Calculated properties

Within r2SCAN meta-GGA, Al$_{5}$FeIr$_{4}$ in P4/mmm is found to have an average volume per atom of 13.0 Å³/atom.
ordered ZnSiSb$_{0.5}$As$_{1.5}$ in C2 was studied in r2SCAN meta-GGA, where its calculated E$_{gap}$ equals 1.01 eV.
Sr3V5O12 in Ia-3d was studied in r2SCAN+U, where its maximum local magnetic moment equals 1.62 Bohr magnetons, its saturation magnetization equals 0.32 T and its ferromagnetic stabilization energy relative to the lowest competing magnetic order equals 19 meV per magnetic atom.
Within Boltzmann equation in r2SCAN, Ba$_{3}$MoN$_{3}$ in P6$_{3}$/m (remark: without scattering by electrons; metallic, and in good metals electrons carry most of the heat; the lattice part leaves out scattering by electrons, so may be too high) is found to have a highest-to-lowest directional ratio of lattice thermal conductivity κ$_{l}$ at room temperature obtained by solving the BTE with r2SCAN force constants of 2.01, a lowest principal lattice thermal conductivity at room temperature from the phonon Boltzmann equation with r2SCAN force constants of 1.76 W/mK, a r2SCAN BTE lattice thermal conductivity at room temperature, averaged over x, y and z of 2.36 W/mK and a mean phonon thermal conductivity κ$_{ph}$ at room temperature and 20 nm grain size calculated with the r2SCAN functional of 0.918 W/mK.
Within r2SCAN+DMFT at 600 K with a fixed double counting, paramagnetic, with an assumed rate for phonons, BFe$_{6}$Ga$_{2}$ in Fm-3m (double counting: fixed, bands: r2scan, kelvin: 600) is found to have a DMFT resistivity at 600 K of 109 uOhm cm and a Seebeck coefficient S at T = 600 K from dynamical mean-field theory of -1.3 uV/K.
The (11-20) surface of MnCoGe in P63mc was studied in r2SCAN meta-GGA (remark: perhaps lowered by a distortion), where its surface formation energy equals 1.57 J/m2.
A (111)-oriented surface of double perovskite strontium yttrium tantalate was studied in r2SCAN meta-GGA, where its surface formation energy equals 1.26 J/m2.
Within r2SCAN+rVV10, BaPd$_{3}$Sb$_{2}$ in C2/m is found to have a ratio of the second-largest to the largest principal plasma energy of 0.56, a total solar absorptance of a smooth, flat surface of 46 %, a visible light transmittance of a film 200 nm thick of 0.00 %, a quasi-static Q$_{LSPR}$ (−ε$_{1}$/ε$_{2}$) at 555 nm of 0.12, a R at 555 nm of 45 % and a polarization-dependent reflectance difference (555 nm) of 7 points.